Calculated properties

## NbNi6W (space group Pmm2, No. 25)
r2SCAN results
imaginary part of the interband dielectric function at 0.5 eV: 40
imaginary part of the interband dielectric function at 0.75 eV: 30
imaginary part of the interband dielectric function at 1 eV: 36
imaginary part of the interband dielectric function at 1.25 eV: 36
imaginary part of the interband dielectric function at 1.5 eV: 36
imaginary part of the interband dielectric function at 2 eV: 37

## Ba9Ge3N2 (space group P-3m1, No. 164)
r2SCAN results
imaginary part of the interband dielectric function at 3 eV: 12
imaginary part of the interband dielectric function at 5 eV: 4.5

## Au2RhY (space group P4/mmm, No. 123)
r2SCAN results
imaginary part of the interband dielectric function at 3 eV: 20
imaginary part of the interband dielectric function at 5 eV: 4.7

## Ga4Ir3Ni (space group I4/mmm, No. 139)
r2SCAN results
imaginary part of the interband dielectric function at 3 eV: 13
imaginary part of the interband dielectric function at 5 eV: 7.1

## PtSbSr (space group P-6m2, No. 187)
r2SCAN+rVV10 results
imaginary part of the interband dielectric function at 0.5 eV: 8.7
imaginary part of the interband dielectric function at 0.75 eV: 4.6
imaginary part of the interband dielectric function at 1 eV: 5.2
imaginary part of the interband dielectric function at 1.25 eV: 24
imaginary part of the interband dielectric function at 1.5 eV: 15
imaginary part of the interband dielectric function at 2 eV: 5.8

## Ta5VW6 (space group Immm)
r2SCAN results
imaginary part of the interband dielectric function at 3 eV: 18
imaginary part of the interband dielectric function at 5 eV: 23

## Y2MgSn2 (space group Immm)
r2SCAN results
imaginary part of the interband dielectric function at 0.5 eV: 22
imaginary part of the interband dielectric function at 0.75 eV: 16
imaginary part of the interband dielectric function at 1 eV: 15
imaginary part of the interband dielectric function at 1.25 eV: 14
imaginary part of the interband dielectric function at 1.5 eV: 16
imaginary part of the interband dielectric function at 2 eV: 17

## AgIn2La8 (space group Immm, No. 71)
r2SCAN results
imaginary part of the interband dielectric function at 3 eV: 10
imaginary part of the interband dielectric function at 5 eV: 4.6

## BaGa3Mg (space group I-4m2, No. 119)
r2SCAN results
imaginary part of the interband dielectric function at 3 eV: 16
imaginary part of the interband dielectric function at 5 eV: 5.0

## Au2CaMg4 (space group P42/mnm, No. 136)
r2SCAN results
imaginary part of the interband dielectric function at 3 eV: 4.9
imaginary part of the interband dielectric function at 5 eV: 3.6

## Hg3Ho (space group P63/mmc, No. 194)
r2SCAN results
imaginary part of the interband dielectric function at 3 eV: 9.9
imaginary part of the interband dielectric function at 5 eV: 5.3

## GaPtV2 (space group P4/mmm, No. 123)
r2SCAN results
imaginary part of the interband dielectric function at 3 eV: 18
imaginary part of the interband dielectric function at 5 eV: 8.7

## Cu3Ni2Zn2 (space group P-1, No. 2)
r2SCAN results
imaginary part of the interband dielectric function at 0.5 eV: 50
imaginary part of the interband dielectric function at 0.75 eV: 24
imaginary part of the interband dielectric function at 1 eV: 20
imaginary part of the interband dielectric function at 1.25 eV: 19
imaginary part of the interband dielectric function at 1.5 eV: 18
imaginary part of the interband dielectric function at 2 eV: 15

## Ir5Mg (space group R32, No. 155)
r2SCAN results
imaginary part of the interband dielectric function at 3 eV: 23
imaginary part of the interband dielectric function at 5 eV: 7.4

## La3ScSe4 (space group Cmmm, No. 65)
r2SCAN+rVV10 results
imaginary part of the interband dielectric function at 3 eV: 1.8
imaginary part of the interband dielectric function at 5 eV: 6.7

## AlGa8 (space group I4/mmm, No. 139)
r2SCAN results
imaginary part of the interband dielectric function at 3 eV: 3.9
imaginary part of the interband dielectric function at 5 eV: 1.2